{"formula": "Bi2MoO6", "sg": "I-42m", "xc": "G0W0+BSE", "refractive index n at 589 nm with electron-hole interaction": 2.594}
{"formula": "Ca₃Sc₃Sn₂TaO₁₄", "sg": "P321, No. 150", "xc": "HSE06+BSE", "refractive index n at 589 nm with electron-hole interaction": 2.030}
{"formula": "PbGaBO₄", "sg": "Pnma, No. 62", "xc": "G0W0+BSE", "refractive index n at 589 nm with electron-hole interaction": 2.173}
{"formula": "ilmenite-type calcium stannate", "case": "+2.25% [0001]/[1-100] shear strain", "xc": "HSE06+BSE", "refractive index n at 589 nm with electron-hole interaction": 2.012}
{"formula": "gallium aluminum nitride (GaAl₄N₅)", "sg": "I-4, No. 82", "xc": "G0W0+BSE", "refractive index n at 589 nm with electron-hole interaction": 2.251}
{"formula": "ilmenite CdSnO3", "sg": "R-3", "xc": "G0W0+BSE", "refractive index n at 589 nm with electron-hole interaction": 2.096}
{"formula": "lead zirconate", "sg": "Amm2, No. 38", "xc": "G0W0+BSE", "refractive index n at 589 nm with electron-hole interaction": 2.549, "expt.": "PbZrO3 (Pbam): refractive index = 2.16 (at 589 nm, least principal value)"}
{"formula": "PtN2", "sg": "Pa-3", "case": "+0.5% uniaxial strain along [001]", "xc": "HSE06+BSE", "refractive index n at 589 nm with electron-hole interaction": 4.661}
{"formula": "SrPbH2O2ClBr", "sg": "P3m1", "case": "-0.8% uniaxial strain along [11-20]", "xc": "HSE06+BSE", "refractive index n at 589 nm with electron-hole interaction": 2.131}
{"formula": "YHfNO₂", "sg": "I2₁2₁2₁, No. 24", "case": "under 10 GPa", "xc": "HSE06+BSE", "refractive index n at 589 nm with electron-hole interaction": 2.397}
{"formula": "lutetium scandium aluminum oxide (Lu₂ScAlO₆)", "sg": "C2/m, No. 12", "xc": "HSE06+BSE", "refractive index n at 589 nm with electron-hole interaction": 2.075}
{"formula": "zinc aluminum tin oxide (ZnAl₂SnO₆)", "sg": "R3, No. 146", "case": "ordered R3 structure with 100% unlike-atom pairs", "xc": "HSE06+BSE", "refractive index n at 589 nm with electron-hole interaction": 1.911}
{"formula": "rhombohedral lanthanum gallate", "sg": "R-3c, No. 167", "case": "under 1.5 GPa", "xc": "HSE06+BSE", "refractive index n at 589 nm with electron-hole interaction": 2.174}
{"formula": "KAlSe2", "sg": "I-42d", "xc": "G0W0+BSE", "refractive index n at 589 nm with electron-hole interaction": 2.253}
{"formula": "cubic ScPb₂TaO₆", "xc": "HSE06+BSE", "refractive index n at 589 nm with electron-hole interaction": 2.657, "expt.": "ScPb2TaO6 (perovskite): refractive index = 2.471 (single crystal, at 633 nm, prism critical angle)"}
{"formula": "barium strontium hafnium oxide (BaSrHf₂O₆)", "sg": "Fm-3m, No. 225", "xc": "HSE06+BSE", "refractive index n at 589 nm with electron-hole interaction": 2.154}
{"formula": "magnesium aluminum selenide (MgAl₂Se₄)", "sg": "I-42m, No. 121", "xc": "HSE06+BSE", "refractive index n at 589 nm with electron-hole interaction": 2.583}
{"formula": "scandium gallium nitride (ScGa₃N₄)", "sg": "P-43m, No. 215", "case": "lattice fixed to that of ScAl₃N₄", "xc": "HSE06+BSE", "refractive index n at 589 nm with electron-hole interaction": 2.438}
{"formula": "Cd₂Al₂SiGeO₈F₂", "sg": "C2, No. 5", "case": "-1.6% [010] uniaxial strain", "xc": "HSE06+BSE", "refractive index n at 589 nm with electron-hole interaction": 1.857}
{"formula": "RbCdCl2Br", "sg": "P4/mmm", "xc": "HSE06+BSE", "refractive index n at 589 nm with electron-hole interaction": 2.024}
{"formula": "Li2BeSnSe4", "sg": "I-4", "case": "at 1.5 GPa", "xc": "HSE06+BSE", "refractive index n at 589 nm with electron-hole interaction": 2.744}
{"formula": "RbIn3I4", "sg": "Cmmm", "xc": "evGW+BSE", "refractive index n at 589 nm with electron-hole interaction": 2.465}
{"formula": "magnesium zinc sulfide (MgZnS₂)", "sg": "Pmc2₁, No. 26", "xc": "HSE06+BSE", "refractive index n at 589 nm with electron-hole interaction": 2.404}
{"formula": "barium magnesium tin oxide (BaMgSn₂O₆)", "sg": "R3, No. 146", "xc": "HSE06+BSE", "refractive index n at 589 nm with electron-hole interaction": 2.040}
{"formula": "lanthanum gold oxide (LaAuO₂)", "sg": "Pnnm, No. 58", "case": "+1.5% equibiaxial strain in (010)", "xc": "HSE06+BSE", "refractive index n at 589 nm with electron-hole interaction": 2.502}
{"formula": "Mg₆GeO₈", "sg": "Fm-3m, No. 225", "case": "+1.6% equibiaxial strain in (001)", "xc": "HSE06+BSE", "refractive index n at 589 nm with electron-hole interaction": 1.827}
{"formula": "matlockite-type PbFBr", "xc": "HSE06+BSE", "refractive index n at 589 nm with electron-hole interaction": 2.473}
{"formula": "YHBrI", "sg": "P-3m1, No. 164", "xc": "G0W0+BSE", "refractive index n at 589 nm with electron-hole interaction": 2.297}
{"formula": "Mg₂HfGeO₆", "sg": "R3, No. 146", "case": "+3.6% strain along [0001], no Poisson relaxation", "xc": "HSE06+BSE", "refractive index n at 589 nm with electron-hole interaction": 2.011}
{"formula": "barium strontium oxide (BaSr₂O₃)", "sg": "C2/m, No. 12", "xc": "HSE06+BSE", "refractive index n at 589 nm with electron-hole interaction": 1.986}
{"formula": "Mg₂SnSiN₄", "sg": "I-42m, No. 121", "case": "under 3 GPa", "xc": "HSE06+BSE", "refractive index n at 589 nm with electron-hole interaction": 2.298}
{"formula": "lanthanum oxybromide", "sg": "P4/nmm, No. 129", "case": "lattice fixed to that of YOBr", "xc": "HSE06+BSE", "refractive index n at 589 nm with electron-hole interaction": 2.125, "expt.": "LaOBr (tetragonal, P4/nmm): refractive index = 2 (Tb- or Tm-doped phosphor)"}